First-principles data

Within ωB97X-D3(BJ), gaseous Sn(dmae)2⁻ (doublet, rearranged, anion of: bis(2-dimethylaminoethoxo)tin) (remark: the ion is at best metastable) is found to have a shortest d(Sn–O) of 2.074 Å and a shortest d(Sn–N) of 4.956 Å.